First-principles data

A surface Ir atom (bonded to H and 9 Ir, and to N of the adsorbate; 0.1 Å above the adsorbate-free surface's top heavy atom) beside the adsorbed product of the step NMe2* → MeN=CH2* + H* (earlier: NMe2 is adsorbed alone) on bare Ir(111) (coverage 0.98 per nm²) was studied in PBEsol ΔSCF on r2SCAN+rVV10 geometries (remark: its lab check passed, but had no case like this; the product may have lower forms), where its Ir 4f7/2 binding energy (referenced to the Fermi level, calibrated to one measured line) equals 60.68 eV and its ΔBE(Ir 4f7/2) vs. the substrate peak equals -0.13 eV.